Within an optimally tuned hybrid (PBE-based), MgAl2Se4 in R-3m is found to have a tuned share of exact exchange at short range of 38.9 % and a spread of the Wannier function that it's tuned on of 2.24 Å². Within an optimally tuned hybrid (PBE-based), Br₆Cs₂InSc in #225 is found to have a tuned share of exact exchange at short range of 46.5 % and a spread of the Wannier function that it's tuned on of 1.88 Å². Cs₂F₆Pb in #225 was studied in an optimally tuned hybrid (PBE-based), where its tuned share of exact exchange at short range equals 38.0 % and its spread of the Wannier function that it's tuned on equals 4.72 Å². Cl₄CsHgRb in #40 was studied in an optimally tuned hybrid (PBE-based), where its tuned share of exact exchange at short range equals 42.7 % and its spread of the Wannier function that it's tuned on equals 5.05 Å². Within an optimally tuned hybrid (PBE-based), Ba₂I₂O in #72 is found to have a tuned share of exact exchange at short range of 21.9 % and a spread of the Wannier function that it's tuned on of 1.80 Å². Ga₂MgTe₄ in #82 was studied in an optimally tuned hybrid (PBE-based), where its tuned share of exact exchange at short range equals 32.8 % and its spread of the Wannier function that it's tuned on equals 3.07 Å². Within an optimally tuned hybrid (PBE-based), Rb2PtS2 in Immm is found to have a tuned share of exact exchange at short range of 27.4 % and a spread of the Wannier function that it's tuned on of 2.29 Å². Within an optimally tuned hybrid (PBE-based), Ca₄S₃Se in #221 is found to have a tuned share of exact exchange at short range of 35.7 % and a spread of the Wannier function that it's tuned on of 2.11 Å². Within an optimally tuned hybrid (PBE-based), beta-lithium gallate is found to have a tuned share of exact exchange at short range of 30.3 % and a spread of the Wannier function that it's tuned on of 0.89 Å². Within an optimally tuned hybrid (PBE-based), Li2BaSiS4 in I-42m is found to have a tuned share of exact exchange at short range of 34.9 % and a spread of the Wannier function that it's tuned on of 2.30 Å². Within an optimally tuned hybrid (PBE-based), BrClTl₂ in #31 is found to have a tuned share of exact exchange at short range of 36.8 % and a spread of the Wannier function that it's tuned on of 2.18 Å². Within an optimally tuned hybrid (PBE-based), BCuS₂ in #122 is found to have a tuned share of exact exchange at short range of 24.2 % and a spread of the Wannier function that it's tuned on of 3.67 Å². Hg₃S₄Tl₂ in #1 was studied in an optimally tuned hybrid (PBE-based), where its tuned share of exact exchange at short range equals 21.8 % and its spread of the Wannier function that it's tuned on equals 2.55 Å². Within an optimally tuned hybrid (PBE-based), CuKO in #139 is found to have a tuned share of exact exchange at short range of 25.4 % and a spread of the Wannier function that it's tuned on of 1.87 Å². Within an optimally tuned hybrid (PBE-based), Br₆Ca₂InRb in #38 is found to have a tuned share of exact exchange at short range of 47.0 % and a spread of the Wannier function that it's tuned on of 1.86 Å². Within an optimally tuned hybrid (PBE-based), RbKO2 in Imm2 is found to have a tuned share of exact exchange at short range of 37.0 % and a spread of the Wannier function that it's tuned on of 1.78 Å². Within an optimally tuned hybrid (PBE-based), double perovskite La₂MgO₆Sn is found to have a tuned share of exact exchange at short range of 24.8 % and a spread of the Wannier function that it's tuned on of 1.34 Å². TlNbO3 in Ima2 was studied in an optimally tuned hybrid (PBE-based), where its tuned share of exact exchange at short range equals 19.8 % and its spread of the Wannier function that it's tuned on equals 1.29 Å². Within an optimally tuned hybrid (PBE-based), Cu₃Li₃O₈V₂ in #6 is found to have a tuned share of exact exchange at short range of 25.2 % and a spread of the Wannier function that it's tuned on of 2.13 Å². Within an optimally tuned hybrid (PBE-based), HOsP₃Si₃ in #36 is found to have a tuned share of exact exchange at short range of 9.9 % and a spread of the Wannier function that it's tuned on of 2.47 Å². Within an optimally tuned hybrid (PBE-based), I₂NbS₂ in #12 is found to have a tuned share of exact exchange at short range of 8.8 % and a spread of the Wannier function that it's tuned on of 3.34 Å². Within an optimally tuned hybrid (PBE-based), phenakite-type Be₂GeO₄ is found to have a tuned share of exact exchange at short range of 33.2 % and a spread of the Wannier function that it's tuned on of 0.92 Å². Within an optimally tuned hybrid (PBE-based), LiNSeTh in #129 is found to have a tuned share of exact exchange at short range of 16.1 % and a spread of the Wannier function that it's tuned on of 2.36 Å². Within an optimally tuned hybrid (PBE-based), Ba₂OSe in #129 is found to have a tuned share of exact exchange at short range of 38.5 % and a spread of the Wannier function that it's tuned on of 2.84 Å². copper tungsten selenide (Cu₂WSe₄) in #121 was studied in an optimally tuned hybrid (PBE-based), where its tuned share of exact exchange at short range equals 24.4 % and its spread of the Wannier function that it's tuned on equals 2.72 Å². Within an optimally tuned hybrid (PBE-based), O₃Rb₂Sn₂ in #166 is found to have a tuned share of exact exchange at short range of 39.5 % and a spread of the Wannier function that it's tuned on of 4.21 Å². Ag₃CsS₄Ti in #215 was studied in an optimally tuned hybrid (PBE-based), where its tuned share of exact exchange at short range equals 24.8 % and its spread of the Wannier function that it's tuned on equals 2.69 Å². TlBaPO4 in Pnma was studied in an optimally tuned hybrid (PBE-based), where its tuned share of exact exchange at short range equals 32.2 % and its spread of the Wannier function that it's tuned on equals 1.30 Å². Within an optimally tuned hybrid (PBE-based), TlSe-type thallium indium disulfide is found to have a tuned share of exact exchange at short range of 23.3 % and a spread of the Wannier function that it's tuned on of 3.01 Å². Within an optimally tuned hybrid (PBE-based), CuLuS₂ in #156 is found to have a tuned share of exact exchange at short range of 24.3 % and a spread of the Wannier function that it's tuned on of 0.61 Å². Ca2GeSiN4 in I-4 was studied in an optimally tuned hybrid (PBE-based), where its tuned share of exact exchange at short range equals 22.1 % and its spread of the Wannier function that it's tuned on equals 1.63 Å². Al₂HgTe₄ in #82 was studied in an optimally tuned hybrid (PBE-based), where its tuned share of exact exchange at short range equals 31.8 % and its spread of the Wannier function that it's tuned on equals 4.11 Å².